Calculated properties

Task: estimate the r²SCAN result for Lu2SbTe [R3m].
Answer: resistivity times mean free path, ρλ (in the basal plane) 17.48 10⁻¹⁶ Ω m² and resistivity times mean free path, ρλ (along c) 67.42 10⁻¹⁶ Ω m²

Task: estimate the r²SCAN result for KTl2InBr4 [P2/m] (-2.4% biaxial strain in the (100) plane).
Answer: volume 36.3 Å³ per atom